Computed values

- rhombohedral InSnO2 (R-3m): GGA-PBEsol ΔE_f -1.30 eV atom⁻¹
- triclinic Sr23MgNi24O72 (P1), ISPIN = 1: r2SCAN+U ΔE_f -1.85 eV atom⁻¹
- monoclinic LiGeSbO5 (Cc): r2SCAN+rVV10 ΔE_f -1.87 eV atom⁻¹
- tetragonal Y3PtAg2 (P4/mmm): r²SCAN ΔE_f -0.65 eV atom⁻¹